Computed values

* CdTe [F-43m, No. 216], indium on the cadmium sublattice at the Te-core 30° Shockley partial dislocation, Burgers vector 1/6⟨112⟩ on the (111) glide plane, line ∥ ⟨110⟩, lowest core energy found, defect spacing 18.5 Å along the line: r²SCAN nearest-neighbour distance of In in the bulk, charge state +1 2.83 Å, q_Löwdin(In), bulk, defect charge +1 0.19 e